Simulation summary

| Crystal | Space group | System | Method | Result |
|---|---|---|---|---|
| chromium(III) nitride (CrN) | Fm-3m, No. 225 | in the NbN lattice | DFT-PBEsol | average nearest-neighbor distance 2.189 angstrom; mean distance between the chromium site and the 6 closest atoms 2.189 angstrom |
| IrY | Pm-3m, No. 221 | in the LuIr lattice | DFT (r2SCAN) | average nearest-neighbor distance 2.895 angstrom; mean distance between the yttrium site and the 8 closest atoms 2.895 angstrom |
| CuAu3 | Pm-3m, No. 221 | (001) in-plane biaxial strain of +1.5%, no out-of-plane cell relaxation | DFT-PBE | average nearest-neighbor distance 2.882 angstrom; distance from copper to the closest atom in its first coordination shell 2.882 angstrom; longest Cu–neighbour distance in the first coordination sphere 2.903 angstrom |
| PbSiC2 | P-4m2, No. 115 | in the SnSiC2 lattice | DFT-PBE | average nearest-neighbor distance 1.980 angstrom; mean distance between the lead site and the 4 closest atoms 2.210 angstrom |
| Co4GeSi3 | R3 | +3% biaxial strain in the (10-10) plane, other dimensions held | DFT-PBEsol | average nearest-neighbor distance 2.332 angstrom; distance from silicon to the closest atom in its first coordination shell 2.301 angstrom; longest Si–neighbour distance in the first coordination sphere 2.853 angstrom |
| ordered Hf0.5Zr0.5O2 | P21/m, No. 11 | (001) in-plane biaxial strain of +1.6%, no out-of-plane cell relaxation | DFT-PBEsol | average nearest-neighbor distance 2.063 angstrom; distance from zirconium to the closest atom in its first coordination shell 2.064 angstrom; longest Zr–neighbour distance in the first coordination sphere 2.085 angstrom |
| disodium selenite (Na2SeO3) | P321, No. 150 | (0001) in-plane biaxial strain of +2.25%, no out-of-plane cell relaxation | DFT-PBEsol | average nearest-neighbor distance 1.968 angstrom; distance from sodium to the closest atom in its first coordination shell 2.411 angstrom; longest Na–neighbour distance in the first coordination sphere 2.536 angstrom |
| ordered W0.6Mo0.4Si2 | C2/m, No. 12 | uniaxial strain ∥ [010]: +3%, transverse dimensions constant | DFT-PBEsol | average nearest-neighbor distance 2.593 angstrom; distance from tungsten to the closest atom in its first coordination shell 2.621 angstrom; longest W–neighbour distance in the first coordination sphere 2.638 angstrom |
| PdRuGeSi | Pmn21, No. 31 | in the RuNiGeSi lattice | DFT-PBEsol | average nearest-neighbor distance 2.382 angstrom; mean distance between the palladium site and the 12 closest atoms 2.685 angstrom |
| Cd3ZnSe4 | P21 | +1.5% uniaxial strain along [001], other dimensions held | DFT (r2SCAN) | average nearest-neighbor distance 2.567 angstrom; distance from selenium to the closest atom in its first coordination shell 2.467 angstrom; longest Se–neighbour distance in the first coordination sphere 2.695 angstrom |
| TaHf2S5Se | Cm, No. 8 | (001) in-plane biaxial strain of +3%, no out-of-plane cell relaxation | PBE+D3(BJ) | average nearest-neighbor distance 2.517 angstrom; distance from tantalum to the closest atom in its first coordination shell 2.465 angstrom; longest Ta–neighbour distance in the first coordination sphere 2.596 angstrom |
| TaTiSi4 | F222, No. 22 | (010) in-plane biaxial strain of +2%, no out-of-plane cell relaxation | DFT (r2SCAN) | average nearest-neighbor distance 2.577 angstrom; distance from silicon to the closest atom in its first coordination shell 2.546 angstrom; longest Si–neighbour distance in the first coordination sphere 3.289 angstrom |
| TaSSe | - | 2D sheet | DFT (r2SCAN) | average nearest-neighbor distance 2.514 angstrom; z_max − z_min of the atomic positions 3.202 angstrom; unit-cell edge length a 3.403 angstrom; mean distance between the tantalum site and the 6 closest atoms 2.536 angstrom |
| Ni5Fe2Pt3 | P4/mmm, No. 123 | in the Mn3Fe2Ni5 lattice | DFT-PBE | average nearest-neighbor distance 2.476 angstrom; mean distance between the platinum site and the 14 closest atoms 2.713 angstrom |
| Ga2SSeTe | - | 2D sheet | DFT-PBE | average nearest-neighbor distance 2.567 angstrom; z_max − z_min of the atomic positions 6.508 angstrom; unit-cell edge length a 3.747 angstrom; Ga-site bond distance averaged over the first neighbor shell 2.638 angstrom |
| Al3GaIn2S9 | - | 2D sheet | DFT-PBEsol | average nearest-neighbor distance 2.362 angstrom; z_max − z_min of the atomic positions 5.974 angstrom; unit-cell edge length a 6.239 angstrom; mean distance between the aluminum site and the 6 closest atoms 2.488 angstrom |